Simulation summary

[r²SCAN] reduced-density amorphous InGaZnO₄ (ρ = 4.75 g cm⁻³), O atom (bonded to 1 In, 1 Ga and 1 Zn; 2.97 Å from the defect) at an O vacancy (charge +2; the missing O was bonded to 2 In and 1 Ga; nearest metals Ga at 1.7 Å, In at 2.5 Å, In at 2.7 Å, Zn at 3.1 Å and In at 3.4 Å) (remark: such values missed their lab check; a learned potential made the glass): quadrupole coupling C_Q of ¹⁷O = 4.61 MHz, field-gradient asymmetry η = 0.54
[r2SCAN + T-matrix and Boltzmann transport] 4H-SiC, Co(Si) center, polytype 4H, Si h-site, defect charge -2, spin 2S = 3, no carrier-phonon scattering, N_def = 1×10²⁰ cm⁻³ (remark: this method missed its lab check on dopants that give free carriers; the defect's scattering is probably a little low; leaves out scattering by the defect's spin or reorientation): lattice thermal conductivity at 300 K (perpendicular to c) = 221 W/(m K), lattice thermal conductivity at 300 K (along c) = 195 W/(m K)